Simulation summary

bare (0001) face of ruthenium, bis(ethylcyclopentadienyl)manganese adsorbed, supercell area of 1.01 nm² / r2SCAN+rVV10 (remark: crowded by its periodic images; the adsorbed molecule has a nearly broken bond; the gas's spin state is unsure) / molecular adsorption energy (negative if bound): -4.54 eV
aminated m-HfO2(001) slab carrying bridge-bonded NH2 (3.8 nm⁻²) and bridge-bonded OH (3.8 nm⁻²), HfCl4 adsorbed on a full inhibitor layer of aniline (bound by aniline + NH2* → C6H6N* + NH3; 3.8 per nm²), supercell area of 1.06 nm² / HSE06-D3(BJ)//r2SCAN+rVV10 (remark: not checked against measurements; the slab has a lower form) / molecular adsorption energy (negative if bound): -0.90 eV
amorphous SiO2 with 4.1×10¹⁴ OH/cm², reaction O-H* + CoCp(CO)2 → O-Co(CO)2* + CpH (CoCp(CO)2 = dicarbonyl(cyclopentadienyl)cobalt) at a full inhibitor layer of acetic acid (bound by AcOH + OH* → C2H3O2* + H2O; 3.4 per nm²), less one molecule per cell,, supercell area of 1.45 nm² / r2SCAN+rVV10 (remark: not checked against measurements; one patch of a glass that a learned potential made; the slab has a lower form) / TS energy relative to separated reactants: 1.49 eV / barrier height measured from the adsorbed state: 2.18 eV / change in transition-state energy due to the inhibitor (inhibited − uninhibited, most favorable site on each): 0.38 eV / adsorbed-product state energy with respect to the isolated reactants: 0.63 eV / ΔE_rxn (separated reactants → separated products): 1.36 eV
clean (100)-oriented TiN surface, Mo(CO)6 adsorbed on a full inhibitor layer of 1,2,4-triazole (bound by triazole → C2H2N3* + ½ H2; 5.6 per nm²), supercell area of 1.78 nm² / optB88-vdW//r2SCAN+rVV10 (remark: not checked against measurements) / molecular adsorption energy (negative if bound): -0.74 eV
bare (110) face of tungsten, HfI4 adsorbed on a full inhibitor layer of aniline (bound by aniline → C6H6N* + ½ H2; 2.7 per nm²), less one molecule per cell,, supercell area of 1.48 nm² / transition-state theory on optB88-vdW//r2SCAN+rVV10 (remark: not checked against measurements; with estimated vibrations) / Arrhenius desorption activation energy of the intact molecule at 250 °C: 2.18 eV / log10(k_des/s⁻¹) for molecular desorption at 150 °C: -7.2 / log10(k_des/s⁻¹) for molecular desorption at 250 °C: -2.2 / log10(k_des/s⁻¹) for molecular desorption at 350 °C: 1.1
Si(110) surface with each topmost Si atom capped by one hydrogen atom, reaction Si-H* + Ru(tmm)(CO)3 → Si-Ru(CO)3(tmm·H)* (Ru(tmm)(CO)3 = tricarbonyl(trimethylenemethane)ruthenium), supercell area 1.25 nm², p_gas = 10 Pa / transition-state theory on rev-vdW-DF2//r2SCAN+rVV10 (remark: this method missed its lab check on sticking probabilities; from a constrained structure, not a true saddle; with estimated vibrations) / Arrhenius E_a of the reaction from the adsorbed state at 250 °C: 1.52 eV / log10 of the first-order rate constant for reaction of the adsorbed species, in s⁻¹, at 250 °C: -1.5 / log k_b (base 10, backward reaction, s⁻¹) at 250 °C: 3.6 / log10(r_fwd / s⁻¹) per site at 250 °C, reverse reaction neglected: -11.8
disordered RuO2 layer on Ru(0001), with 3.8 OH per nm² (a model of ruthenium's native oxide), MoCl5 adsorbed on a full inhibitor layer of acetylacetone (enol) (bound by Hacac + OH* → C5H7O2* + H2O; 2.5 per nm²), less one molecule per cell,, 1.57 nm² cell, gas at 10 Pa / transition-state theory on optB88-vdW//r2SCAN+rVV10 (remark: not checked against measurements; its electronic state is in doubt; one patch of a glass that a learned potential made; with estimated vibrations) / lg θ_eq for molecular adsorption at 400 °C, with no reactions considered: 0.0
bare (110) face of molybdenum, reaction MoO2Cl2 → MoOCl2* + O* at a full inhibitor layer of 1-octanethiol (bound by OctSH → C8H17S* + ½ H2; 5.9 per nm²), less one molecule per cell,, supercell area of 1.54 nm² / optB88-vdW//r2SCAN+rVV10 (remark: not checked against measurements; its electronic state is in doubt; the inhibitors move aside, over an unknown barrier; the reference layer relaxed to a lower form; the top may be a constrained point on the way into the layer) / TS energy relative to separated reactants: -0.27 eV / change in transition-state energy due to the inhibitor (inhibited − uninhibited, most favorable site on each): 4.36 eV
amorphous Al2O3 with 7.2 OH per nm², carrying the product of O-H* + Ru(EtCp)(dmpd) → O-Ru(EtCp)* + Hdmpd, reaction Ru(EtCp)* + H2 → RuH* + EtCpH, 1.11 nm² cell / r2SCAN+rVV10 (remark: not checked against measurements; from a constrained structure, not a true saddle; one patch of a glass that a learned potential made; the reference surface relaxed to a lower form; the slab has a lower form) / TS energy relative to separated reactants: 0.60 eV
bare (111) face of copper, reaction HfCp(NMe2)3 → Hf(C5H5)(NMe2)2* + NMe2* (HfCp(NMe2)3 = (cyclopentadienyl)tris(dimethylamido)hafnium) at a full inhibitor layer of (dimethylamino)dimethyl(octyl)silane (bound by SiMe2(nOct)(NMe2) → SiC12H28N* + ½ H2; 1.3 per nm²), supercell area of 1.48 nm² / r2SCAN+rVV10 (remark: an unconfirmed saddle) / reacting Hf-N distance at the transition state: 2.77 Å / reacting N-Cu distance at the transition state: 2.82 Å
amorphous MoO3 with 4.1 OH/nm² (model of the native oxide on Mo), reaction Ru(EtCp)2 → C14H17Ru* + H* (by C-H scission, and then H2O leaves to the gas; Ru(EtCp)2 = bis(ethylcyclopentadienyl)ruthenium) at a full inhibitor layer of 3-hexyne (bound by hexyne + H* → C6H11*; 2.7 per nm²), less one molecule per cell,, supercell area 1.46 nm², p_gas = 10 Pa / transition-state theory on r2SCAN+rVV10 (remark: not checked against measurements; from a constrained structure, not a true saddle; one patch of a glass that a learned potential made; with estimated vibrations) / log₁₀ of the net reaction rate per surface site (s⁻¹) at 150 °C, side reactions ignored: -7.0 / log₁₀ of the net reaction rate per surface site (s⁻¹) at 250 °C, side reactions ignored: -5.9 / log₁₀ of the net reaction rate per surface site (s⁻¹) at 350 °C, side reactions ignored: -5.1
Si0.5Ge0.5(100) with Si-OH and Ge-H on every dimer, zigzagging between the two sides of the row, reaction Ru(EtCp)2 → Ru(EtCp)* + EtCp* (with further changes of bonds, opening one of the surface's Si-Ge bonds; Ru(EtCp)2 = bis(ethylcyclopentadienyl)ruthenium), supercell area of 1.22 nm² / rev-vdW-DF2//r2SCAN+rVV10 (remark: not checked against measurements; one random arrangement of the alloy) / adsorbed-product state energy with respect to the isolated reactants: 0.75 eV